Calculated properties

Ta2OsB2 in P4/mnc was studied in r²SCAN, where its real part ε<sub>1</sub> of the complex permittivity for 633 nm light equals 6.9 and its absorptive part ε<sub>2</sub> of the complex permittivity for 633 nm light equals 20.
Within r²SCAN, Sr3Cu2Al7 in R-3m is found to have an interband contribution to ε<sub>2</sub> at 3 eV of 12 and an interband contribution to ε<sub>2</sub> at 5 eV of 4.9.
Within r²SCAN, tetragonal Al<sub>4</sub>AuPt<sub>3</sub>Sr<sub>2</sub> in P-4m2 is found to have a first-neighbor distance r(Pt–Al) of 2.53 Å, a first-neighbor distance r(Au–Al) of 2.56 Å and a first-neighbor distance r(Sr–Pt) of 3.35 Å.
Within r²SCAN, hexagonal AuGeN<sub>2</sub>Ti<sub>4</sub> in P-6m2 (remark: metallic, and in good metals electrons carry most of the heat) is found to have a ratio of bulk to shear moduli (K/G) of 2.12, a P-wave velocity V<sub>P</sub> of 6.25 km/s, a shear-wave speed c<sub>s</sub> of 3.37 km/s, a Debye velocity of 3.76 km/s, a Θ<sub>D</sub> of 475 K and a minimum lattice thermal conductivity κ<sub>min</sub> of 1.3 W/mK.
Within r²SCAN shifted to the HSE06 gap, scheelite-type KO<sub>4</sub>Ru is found to have a calculated absorption onset energy minus bandgap of 0.17 eV, a direct absorption onset at α = 10 μm⁻¹ of 1.77 eV, a direct absorption coefficient at 589 nm of 2.5 per μm and an ideal solar cell efficiency for a 0.5 μm thick absorber with direct absorption only of 9.7 %.
cubic PrRu4P12 (praseodymium ruthenium phosphide) in Im-3, no. 204 was studied in r²SCAN, where its P quadrupolar asymmetry parameter η<sub>Q</sub> equals 0.60.
Within r²SCAN, Y5HfZn6 in Immm is found to have a mean net atomic charge of Y from Bader analysis of 1.46 e, a mean net atomic charge of Hf from Bader analysis of 1.08 e and a mean net atomic charge of Zn from Bader analysis of -1.40 e.
Within r²SCAN, monoclinic F<sub>5</sub>IrSr in C2/c is found to have a volume of 17 Å³/atom.